Simulation summary

Q: What does r2SCAN give for a neutral vacant Nb site in IrNi<sub>2</sub>Nb (#59)?
A: The change in net magnetic moment per vacancy is 0.00 μ_B.

Task: estimate the r2SCAN+rVV10 result for a neutral vacant In site in InAsSe (#11).
Answer: change in net magnetic moment per vacancy 0.71 μ_B

Task: estimate the r2SCAN+rVV10 result for a neutral vacant B site in calcite-type indium(III) borate.
Answer: change in net magnetic moment per vacancy 1 μ_B

Q: What does r2SCAN give for a neutral vacant Zr site in alpha-PtZr?
A: The change in net magnetic moment per vacancy is 0.00 μ_B.